Simulation summary

InMg2CuSe4 in I-42m, no. 121; the study of doping limits (r2SCAN+rVV10, against HSE06's band edges); p-type Fermi level limit above E_v 0.68 eV; n-type doping limit below the CBM 0.281 eV
PtFe15Rb16F48 in Fmmm, no. 69; r2SCAN+U; mean atomic volume 15 A^3/atom
BaGe2 in Pnma; DFT-HSE06; calculated direct band gap 1.09 eV; bandgap calculated with spin–orbit coupling (SOC) 0.98 eV; calculated density 5.12 g cm⁻³; energy above the lowest-energy combination of other phases -53 meV atom⁻¹; vs experiment: band gap = 1.0 eV (orthorhombic), density = 5.14 g/cm³ (orthorhombic BaSi2 type)
W8Ti in R-3, no. 148; r2SCAN, from the Fermi surface; average unscreened plasma frequency 6.00 eV
Ga12In8ScLa11O48 in C2, no. 5; r2SCANh; mean atomic volume 13 A^3/atom
FeIn3Al8Sb12 in P1; r2SCAN+rVV10; bulk modulus B 54 GPa
AlCuPd3 in Cmmm, no. 65; DFT-r2SCAN; enthalpy of formation -0.5 eV/atom
Au2PdHf in Pmmn, no. 59; DFT-r2SCAN; bulk modulus B 175 GPa
ordered Ta2.5Nb2.5Mo (110) surface in C2/m, no. 12; DFT-r2SCAN; vacuum work function 3.8 eV
PbSrGeO4 in P212121, no. 19; derived from a search for surface states (r2SCAN); surface-to-bulk band gap ratio (semilocal DFT) 88 %
Zn3AuTh2 in Fmmm, no. 69; DFT-r2SCAN; enthalpy of formation -0.5 eV/atom
V12NbCa3O32 in C2/m, no. 12; r2SCAN+U (remark: the magnetic order is undecided); total magnetic moment per atom 0.1 μB/atom